DFT results

Q: What does r2SCAN on r2SCAN+rVV10 geometries give for an N atom (in H5N2Si; bonded to H, N and Si) of the adsorbed product of the step O-SiH3* + N2H4 → O-SiH2(NHNH2)* + H2 (earlier: SiH3(NiPr2) binds at O-H and loses NiPr2 as HNiPr2) on α-cristobalite SiO2(101) with 4.9 single silanols per nm² (coverage 0.61 per nm²) (remark: the product may have lower forms)?
A: The Bader charge of N (ground state) is -1.16 e, the Bader charge of N (with the core hole, counting its charge) is -1.05 e and the adsorbate's gain of Bader electrons with the core hole (which overstates the charge transfer) is 0.11.

Q: What does PBEsol ΔSCF on r2SCAN+rVV10 geometries give for a surface Zn atom (bonded to 3 O, and to N of the adsorbate; 0.1 Å above the adsorbate-free surface's top heavy atom; one of 2 alike) beside the adsorbed product of the step ZrCp(NMe2)3 → Zr(C5H5)(NMe2)2* + NMe2* on bare wurtzite ZnO(10-10) (coverage 0.75 per nm²) (remark: its lab check passed, but had no case like this; the product may have lower forms)?
A: The core-level Zn 2p3/2 binding-energy shift (relative to the substrate's own line) is -0.16 eV.

Q: What does HSE06-D3(BJ)//r2SCAN+rVV10 give for the etch step *GaF + HF(g) → *GaF-F + H (on 1 N) (HF splitting its H-F bond) on GaN(10-10) with all outermost Ga and N atoms singly capped by F and H respectively (cell area 0.99 nm²) (remark: not checked against measurements)?
A: The adsorption energy before reaction (negative if bound) is -0.54 eV and the reaction energy (from the separated reactants to the product) is 0.42 eV.

Q: What does r2SCAN-D4/SMD//B3LYP-D4 give for the breaking of the Si-O bond in a cluster model of SiO<sub>2</sub>, Si(OSiH<sub>3</sub>)F<sub>2</sub>-OSiH<sub>3</sub>, on reaction with F⁻ in the aqueous phase (4 added explicit waters, c(etchant) = 1 mol/L, along the associative path) (remark: this method missed its lab check)?
A: The Gibbs energy of the reactant complex relative to the separated reactants (25 °C) is 12.4 kJ/mol, the Gibbs energy of the first transition state relative to the separated reactants (Si-F forms, 25 °C) is 13.9 kJ/mol, the Gibbs energy of the first intermediate relative to the separated reactants (adduct, 25 °C) is -14.4 kJ/mol, the Gibbs energy of the second transition state relative to the separated reactants (Si-O forms, 25 °C) is 8.8 kJ/mol, the Gibbs energy of the second intermediate relative to the separated reactants (adduct, 25 °C) is -2.0 kJ/mol and the Gibbs energy of the third transition state relative to the separated reactants (3 H transfers, 25 °C) is 21.3 kJ/mol.